Calculated properties

[PBE+U] Ag3CoO3 (P42/mnm): a = 10.39 angstrom, c-axis length = 3.806 angstrom